DFT results

r2SCAN+SOC run on Ca6Si2NF in Fm-3m finished: E_form = -1.24 eV/atom
r2SCAN run on GaAl4N5 in I4/m finished: E_form = -1.19 eV/atom
r2SCAN run on orthorhombic ZrGe in Cmcm, No. 63 finished: E_form = -0.87 eV/atom
r2SCAN run on MgZrRhIn in F-43m finished: E_form = -0.55 eV/atom
r2SCAN run on orthorhombic AlLa3O in Cmcm, No. 63 finished: E_form = -1.37 eV/atom
TM run on monoclinic ordered Ta0.5Nb0.5AsSe in C2/c, No. 15 finished: E_form = -0.65 eV/atom
vdW-DF-cx run on rhombohedral Sn3In5Au4 in R3m, No. 160 (remark: doubtful: it includes the strain energy of another functional's geometry) finished: E_form = -0.19 eV/atom
PBEsol run on orthorhombic NiInO3 in Pnma, No. 62 (remark: doubtful) finished: E_form = -1.19 eV/atom